Computed values

Sb substituting for Ge in Mg2YCu2Ge2 in R-3m (1 in 8) was studied in DFT-LDA, where its mean density of states in a window of roughly ±0.4 eV centred on E$_{F}$ equals 0.238 states/eV per atom.
V$_\text{Sn}$ (q = 0) (site 1 of 4) in trigonal ordered SnS$_{0.75}$Se$_{0.25}$Te in P3m1 (36-atom host supercell) was studied in r²SCAN+D3(BJ), where its mean density of states in a window of roughly ±0.4 eV centred on E$_{F}$ equals 0.237 states/eV per atom.
Au$_\text{Cu}$ (next to 3 Co and 9 Cu) in rhombohedral CoCu in R$\bar{3}$m (6.25% Au doping) was studied in r²SCAN, where its mean density of states in a window of roughly ±0.4 eV centred on E$_{F}$ equals 0.576 states/eV per atom, its spin polarisation in the vicinity of the Fermi level equals -53.33 %, its total spin moment per cell equals 29.29 Bohr magnetons and its maximum local spin moment equals 1.933 Bohr magnetons.
Within r²SCAN, tetragonal TaNb$_{2}$As in I$\bar{4}$ is found to have a mean density of states in a window of roughly ±0.4 eV centred on E$_{F}$ of 0.613 states/eV per atom.
Within r²SCAN+SOC, Cd$_\text{Ru}$ in B2 TiRu (sublattice concentration 1/16) is found to have a mean density of states in a window of roughly ±0.4 eV centred on E$_{F}$ of 0.334 states/eV per atom.
Li$_\text{Co}$ in full-Heusler Co$_{2}$FeAl (sublattice concentration 1/16) was studied in vdW-DF2, where its mean density of states in a window of roughly ±0.4 eV centred on E$_{F}$ equals 0.573 states/eV per atom, its spin polarisation in the vicinity of the Fermi level equals -28.04 %, its total spin moment per cell equals 37.41 Bohr magnetons and its maximum local spin moment equals 2.624 Bohr magnetons.
Ge$_\text{Ir}$ (q = 0) (site 2 of 3) in tetragonal ordered YIr$_{2}$Ge$_{0.5}$Si$_{1.5}$ in P$\bar{4}$m2 (30-atom host supercell) was studied in r²SCAN+SOC, where its mean density of states in a window of roughly ±0.4 eV centred on E$_{F}$ equals 0.429 states/eV per atom.
Within r²SCAN, Ge substituting for Al (9-fold site) in La3NiAl5 in P31m (1 in 15) is found to have a mean density of states in a window of roughly ±0.4 eV centred on E$_{F}$ of 0.587 states/eV per atom.
Mg2Ta2Ir3 in R-3m was studied in HISS, where its mean density of states in a window of roughly ±0.4 eV centred on E$_{F}$ equals 0.271 states/eV per atom.
As$_\text{P}$ in orthorhombic LiEuPSe$_{4}$ in Ama2 (25% As doping) was studied in PBEsol+SOC, where its mean density of states in a window of roughly ±0.4 eV centred on E$_{F}$ equals 0.924 states/eV per atom, its total spin moment per cell equals 27.12 Bohr magnetons, its maximum local spin moment equals 6.497 Bohr magnetons and its largest orbital moment magnitude on any atom equals 0.411 Bohr magnetons.
Within GGA-PBEsol, monoclinic MnPdPt$_{4}$ in C2/m (remark: not the ground state) is found to have a mean density of states in a window of roughly ±0.4 eV centred on E$_{F}$ of 1.161 states/eV per atom, a spin polarisation in the vicinity of the Fermi level of 22.10 %, a G$_{H}$ of 76.84 GPa, a polycrystalline Young's modulus (Hill) of 208.2 GPa, a highest Gamma-point phonon wavenumber of the calculated cell of 218.2 cm^-1 and a maximum local spin moment of 3.698 Bohr magnetons.
Mn$_\text{Ti}$ in cubic MgTi$_{2}$O$_{4}$ (25% Mn doping) was studied in GGA-PBEsol, where its mean density of states in a window of roughly ±0.4 eV centred on E$_{F}$ equals 0.403 states/eV per atom, its spin polarisation in the vicinity of the Fermi level equals -27.19 %, its total spin moment per cell equals 3.013 Bohr magnetons and its maximum local spin moment equals 4.053 Bohr magnetons.
Cd$_\text{Mg}$ (12-fold site) in monoclinic Mg$_{2}$ScCu in C2/m (sublattice concentration 1/16) was studied in SOGGA, where its mean density of states in a window of roughly ±0.4 eV centred on E$_{F}$ equals 0.679 states/eV per atom.
Within GGA-PBEsol, a vanadium-on-W substitution in tetragonal NbW$_{2}$MoCo$_{8}$ in P$\bar{4}$m2 (sublattice concentration 1/4) is found to have a mean density of states in a window of roughly ±0.4 eV centred on E$_{F}$ of 1.574 states/eV per atom, a spin polarisation in the vicinity of the Fermi level of -8.35 %, a total spin moment per cell of 5.207 Bohr magnetons and a maximum local spin moment of 0.359 Bohr magnetons.
Pb$_\text{Sn}$ (site 2 of 3) in hexagonal LuMn$_{6}$Sn$_{6}$ in P6/mmm (sublattice concentration 1/18) was studied in r²SCAN, where its mean density of states in a window of roughly ±0.4 eV centred on E$_{F}$ equals 0.648 states/eV per atom, its spin polarisation in the vicinity of the Fermi level equals -42.97 %, its total spin moment per cell equals 62.71 Bohr magnetons and its maximum local spin moment equals 3.821 Bohr magnetons.
rhombohedral ordered Zr$_{0.375}$Ti$_{0.625}$N in R$\bar{3}$m was studied in r²SCAN+SOC, where its mean density of states in a window of roughly ±0.4 eV centred on E$_{F}$ equals 0.387 states/eV per atom.